Simulation summary

| Formula | Symmetry | Theory | Static dielectric constant ε$_0$ | observed |
|---|---|---|---|---|
| tetragonal ThOS | P4/nmm | r²SCAN | 24.7 | - |
| LiScSi2O6 | C2/c | r²SCAN | 8.4 | - |
| monoclinic Sr$_2$Bi$_2$O$_2$S$_3$ | C2/m | r²SCAN | 50.7 | - |
| K2UF6 | P-62m | r2SCAN+U and HSE06 | 8.4 | - |
| hexagonal CaZnOSe | P6$_3$mc | r²SCAN | 11.1 | - |
| orthorhombic MnVF$_4$ | Cmmm | r2SCAN+U and HSE06 | 5.5 | - |
| rhombohedral TlCd(NO$_2$)$_3$ | R3 | r²SCAN | 10.7 | - |
| triclinic MgMnB$_2$O$_5$ | P$\bar{1}$ | r2SCAN+U and HSE06 | 8.2 | - |
| AgScSnS4 | Imma | r²SCAN | 14.9 | - |
| tetragonal MgCdZn$_2$Se$_4$ | I$\bar{4}$2m | r2SCAN and r2SCAN+rVV10 | 8.8 | - |
| rhombohedral Zn$_3$BeS$_4$ | R3m | r²SCAN | 8.4 | - |
| monoclinic NaHSO$_4$·H$_2$O | Cc | r²SCAN | 4.8 | - |
| rhombohedral NdOF | - | r²SCAN | 12.4 | - |
| monoclinic Lu$_3$Y$_{13}$O$_{24}$ | C2 | r²SCAN | 12.8 | - |
| spinel ZnCo$_2$S$_4$ | - | r²SCAN | 12.8 | - |
| orthorhombic SrCaCrF$_7$ | Pnma | r2SCAN+U and HSE06 | 6.5 | - |
| zinc-blende ZnSe | F-43m | r²SCAN | 9.5 | static permittivity 9.2 (zincblende) |
| cubic Tl$_3$VSe$_4$ | I$\bar{4}$3m | r2SCAN and r2SCAN+rVV10 | 20.6 | - |
| trigonal Ba$_4$SrMn$_2$O$_9$ | P321 | r2SCAN+U and HSE06 | 15.9 | - |
| LiSrCoF6 | P21/c | r2SCAN+U and HSE06 | 7.5 | - |
| monoclinic SrVO(PO$_4$) | C2/c | r2SCAN+U and HSE06 | 14.0 | - |
| orthorhombic CoUS$_3$ | Pnma | PBEsol+U | 28.7 | - |
| monoclinic Lu$_6$Ge$_4$O$_{17}$ | P2/c | r²SCAN | 10.4 | - |
| monoclinic Sr$_2$YTaO$_6$ | P2$_1$/c | r²SCAN | 26.4 | Sr(Y0.5Ta0.5)O3 (alloy, perovskite): static permittivity 28 (ceramic, microwave frequency) |
| hexagonal InTa$_7$O$_{19}$ | P$\bar{6}$c2 | r²SCAN | 49.0 | - |
| monoclinic La$_4$N$_2$Te$_2$Se | C2/m | r2SCAN and r2SCAN+rVV10 | 20.2 | - |
| orthorhombic RuAsP | Pmn2$_1$ | r²SCAN | 30.3 | - |
| orthorhombic Sr$_4$RhNbO$_8$ | Cmmm | r²SCAN | 19.1 | - |
| monoclinic Li$_2$CrF$_6$ | P2$_1$/c | r2SCAN+U and HSE06 | 7.4 | - |
| triclinic PbC$_4$NH$_5$S$_2$ | P$\bar{1}$ | r²SCAN | 9.1 | - |
| KB5O6(OH)4·2H2O | Aea2 | r2SCAN and r2SCAN+rVV10 | 4.2 | static permittivity 4.5 (orthorhombic, single crystal, along axis 3, clamped) |
| rhombohedral Sc$_2$VMoO$_6$ | R3 | r2SCAN+U and HSE06 | 15.3 | - |